{"formula": "MgCd4S3Te2", "sg": "I-4m2, tetragonal", "xc": "DFT-PBEsol", "average electron effective mass [m_e]": 0.11}
{"formula": "MgBrAt", "sg": "C2/m", "case": "sheet, 1 layer", "xc": "DFT (LDA)", "average electron effective mass [m_e]": 0.25}
{"formula": "RbNbI4Cl2", "sg": "P-1, triclinic", "xc": "sX-LDA", "remark": "doubtful", "average electron effective mass [m_e]": 1.08}
{"formula": "Li2Ba2SbBi", "sg": "P-6m2, hexagonal", "xc": "r2SCAN+D4", "average electron effective mass [m_e]": 0.36}
{"formula": "Cu3VSSe3", "sg": "R3m, rhombohedral", "xc": "DFT-r2SCAN", "average electron effective mass [m_e]": 1.66}
{"formula": "Ga2Ge2TeS", "sg": "P2/m", "xc": "TASK", "average electron effective mass [m_e]": 0.16}
{"formula": "ScAsS4", "sg": "I-4, tetragonal", "xc": "DFT-PBEsol", "remark": "doubtful: it relaxed to a cell whose proportions differ from the given one's by over 8%", "average electron effective mass [m_e]": 1.95}
{"formula": "Cd2HgSe2Te", "sg": "Cm", "xc": "r2SCAN+D3(BJ)-ATM", "average electron effective mass [m_e]": 0.05}
{"formula": "Li2Pb2S3", "sg": "C2/m", "xc": "DFT-r2SCAN", "average electron effective mass [m_e]": 0.29}
{"formula": "InGaAl2Se6", "sg": "Cm, monoclinic", "xc": "SCAN", "average electron effective mass [m_e]": 0.20}
{"formula": "KLiTlSb", "sg": "R3m", "xc": "rSCAN", "average electron effective mass [m_e]": 0.29}
{"formula": "Ge4Se7O", "sg": "P1", "xc": "DFT-PBEsol", "average electron effective mass [m_e]": 0.56}
{"formula": "Cs2Ga2As2O", "sg": "C2/m, monoclinic", "xc": "HISS+SOC", "average electron effective mass [m_e]": 0.29}
{"formula": "MgZn2HgSTe3", "sg": "Amm2, orthorhombic", "xc": "DFT-HSE06", "average electron effective mass [m_e]": 0.11}
{"formula": "In3AlGaP5", "sg": "C222_1, orthorhombic", "xc": "DFT-PBEsol", "remark": "doubtful: it relaxed to a cell whose proportions differ from the given one's by over 8%", "average electron effective mass [m_e]": 0.09}
{"formula": "GaAl4As5", "sg": "I-4m2, tetragonal", "xc": "r2SCAN+D4", "remark": "doubtful", "average electron effective mass [m_e]": 0.33}